First-principles data

| crystal | symmetry | functional | remark | mixing enthalpy with respect to P-6m2 MoN and P-6m2 TaN [meV atom⁻¹] |
|---|---|---|---|---|
| TaMo2N3 | R32 | DFT (PBE) | doubtful: it includes the strain energy of another functional's geometry | -2.457 |